Computed values

Formula & Case & Method & Remark & Result \\
\hline
amorphous Ga-Zn oxide (Ga:Zn = 1:5) & Zn atom (bonded to 4 O; 3.39 Å from the defect) at interstitial H (charge -1; as H on metal; nearest metals Zn at 1.6 Å, Zn at 1.7 Å, Ga at 3.3 Å, Zn at 3.4 Å and Zn at 3.5 Å) & LAK on r2SCAN geometries & such values missed their lab check; a learned potential made the glass; usually not the lowest form at this charge; includes a lasting rearrangement of the glass & zinc-67 quadrupolar coupling C_Q 18.2 MHz \\
amorphous oxide of Ga and Zn in the atomic ratio 1:2 & Zn atom (bonded to 4 O at 1.97 to 2.00 Å), pristine, quenched model 6 & r2SCAN & such values missed their lab check; a learned potential made the glass & zinc-67 quadrupolar coupling C_Q -13.6 MHz; asymmetry parameter of the nuclear quadrupole interaction 0.61 \\
amorphous In-Ga-Zn-O (In:Ga:Zn = 2:1:3) & Zn atom (bonded to 4 O; to 5 O without the defect; 2.82 Å from the defect) at interstitial H (charge -1; as a hydroxyl; nearest metals Zn at 2.5 Å, In at 2.7 Å, Zn at 2.7 Å, Zn at 2.8 Å and In at 3.1 Å) & r2SCAN & such values missed their lab check; a learned potential made the glass; metals trap two of the electrons, and in HSE06 such forms are almost never as stable as charge +1; includes a lasting rearrangement of the glass & zinc-67 quadrupolar coupling C_Q -24.0 MHz; asymmetry parameter of the nuclear quadrupole interaction 0.42 \\
amorphous oxide of In and Zn in the atomic ratio 1:2 & Zn atom (bonded to 4 O; 3.16 Å from the defect) at an O vacancy holding one H (charge +1; as H on metal; the missing O was bonded to 4 Zn; nearest metals Zn at 1.9 Å, Zn at 1.9 Å, Zn at 2.4 Å, Zn at 3.1 Å and Zn at 3.2 Å) & LAK on r2SCAN geometries & such values missed their lab check; a learned potential made the glass & zinc-67 quadrupolar coupling C_Q -22.3 MHz \\